DFT results

## reaction CH₃C(N)NC(CH₂)CH₂O* + O* → CH₃C(N)NC(CH₂)CHO* + OH* on the Cu(111) surface
harmonic transition-state theory on r²SCAN+rVV10//rev-vdW-DF2 results
remark: the same calculation in rev-vdW-DF2 missed its lab check on barriers
lg(kf/s⁻¹) at 200 °C, site-normalised, unit coverages: 1.0
lg(kf/s⁻¹) at 300 °C, site-normalised, unit coverages: 3.1
lg(kf/s⁻¹) at 400 °C, site-normalised, unit coverages: 4.6
common logarithm of the rate constant of the back reaction in s⁻¹ per site, at 300 °C and unit coverages: 0.6

## beta-Si3N4 [P63/m], Hf on Si's site, neutral, 1e20 defects/cm³, averaged over directions
r²SCAN + T-matrix and Boltzmann transport results
remark: this method missed its lab check; this method makes the pure crystal's conductivity far too high
extra thermal resistivity at T = 300 K: 13 m K/kW